Task: estimate the rev-vdW-DF2 result for the TS for inward diffusion of N at Si-terminated PtSi(011) (b < a < c, 1.3 × 10¹⁴ cm⁻² N, connecting the most stable on-surface and ≤2.37 Å subsurface sites) (remark: the saddle leads to a state with a displaced host atom).
Answer: height of N relative to the top atomic plane of the clean surface -1.39 Å, N–Si nearest-neighbour distance 1.70 Å and q_Bader(N) -1.77 e

Task: estimate the rev-vdW-DF2 result for the saddle point for N migration into the Ru(10-10) surface (N coverage 4.3 nm⁻² (3 per cell), least strongly bound atom between its lowest-energy surface and subsurface (depth ≤ 2.15 Å) sites, others stay on the surface).
Answer: height of N relative to the top atomic plane of the clean surface -0.44 Å, N–Ru nearest-neighbour distance 1.82 Å, distance d_N–N to the nearest neighbouring N of the overlayer 3.14 Å and q_Bader(N) -0.91 e

Task: estimate the rev-vdW-DF2 result for N at the transition state for diffusion into the stepped Ir(211) surface (N coverage 9.6 nm⁻² (7 per cell), least strongly bound atom between its lowest-energy surface and subsurface (depth ≤ 2.15 Å) sites, others stay on the surface).
Answer: height of N relative to the top atomic plane of the clean surface -0.82 Å, N–Ir nearest-neighbour distance 1.96 Å, distance d_N–N to the nearest neighbouring N of the overlayer 2.73 Å and q_Bader(N) -0.77 e

Q: What does rev-vdW-DF2 give for an interstitial nitrogen impurity just beneath the (111) face of platinum (weakest-bound N at 10.6 atoms/nm² (5/cell), most stable site at 2.15–4.3 Å depth, others still adsorbed)?
A: The height of N relative to the top atomic plane of the clean surface is -3.76 Å, the N–Pt nearest-neighbour distance is 1.94 Å, the distance d_N–N to the nearest neighbouring N of the overlayer is 5.49 Å and the q_Bader(N) is -0.62 e.

Task: estimate the rev-vdW-DF2 result for the TS for inward diffusion of N at Al-terminated NiAl(100) (N coverage 1.5 × 10¹⁴ cm⁻², lowest-energy adsorption site ↔ lowest-energy subsurface site no deeper than 2.15 Å).
Answer: height of N relative to the top atomic plane of the clean surface -1.07 Å, N–Ni nearest-neighbour distance 1.89 Å, N–Al nearest-neighbour distance 1.91 Å and q_Bader(N) -2.10 e

Task: estimate the rev-vdW-DF2 result for interstitial nitrogen just below the Si/Ti-terminated (0001) surface of Ti5Si3 (weakest-bound N at 10.4 atoms/nm² (5/cell), most stable site at 2.15–4.3 Å depth, others still adsorbed) (remark: metastable, as a structure with one of the layer's atoms under the surface lies lower).
Answer: height of N relative to the top atomic plane of the clean surface -3.88 Å, N–Ti nearest-neighbour distance 2.09 Å, distance d_N–N to the nearest neighbouring N of the overlayer 5.09 Å and q_Bader(N) -1.70 e

Task: estimate the rev-vdW-DF2 result for the transition state for diffusion of N into the Si-terminated hexagonal MoSi2(10-11) surface (N overlayer of 9.8 nm⁻² (7/cell), least-bound adatom between its lowest-energy sites at depth ≤ 2.15 Å and at 2.15–4.3 Å, the rest remaining on the surface) (remark: the layer reconstructs the surface, and other reconstructions may be lower).
Answer: height of N relative to the top atomic plane of the clean surface -2.00 Å, N–Si nearest-neighbour distance 1.71 Å, N–Mo nearest-neighbour distance 1.94 Å, distance d_N–N to the nearest neighbouring N of the overlayer 3.03 Å and q_Bader(N) -1.63 e

Q: What does rev-vdW-DF2 give for subsurface interstitial N under the Mo(111) surface (the most weakly bound atom of an adsorbed layer of 9.7 N atoms/nm² (5 per cell), with the others left on the surface, most stable site 2.15 to 4.3 Å deep) (remark: the layer reconstructs the surface, and other reconstructions may be lower)?
A: The height of N relative to the top atomic plane of the clean surface is -3.33 Å, the N–Mo nearest-neighbour distance is 2.02 Å, the distance d_N–N to the nearest neighbouring N of the overlayer is 3.40 Å and the q_Bader(N) is -1.41 e.